Calculated properties

compound; space group; method; shear modulus [GPa]; Young's modulus [GPa]; Poisson ratio; density [g/cm³]; hydrostatic bulk modulus [GPa]; universal anisotropy index
H6O12P3Sc; R3c, rhombohedral; r²SCAN; 26.2; 67.0; 0.28; 2.16; 50.1; 0.68
FePt6Au; P4/mmm; r²SCAN; 65.8; 181; 0.37; 19.4; 240; 0.50
Ag3Ca4Ge; R-3m, rhombohedral; r²SCAN; 24.4; 61.6; 0.26; 4.71; 43.4; 0.25
Ag2Pt3O8; C2/m; r²SCAN; 32.1; 87.7; 0.37; 9.12; 101; 3.4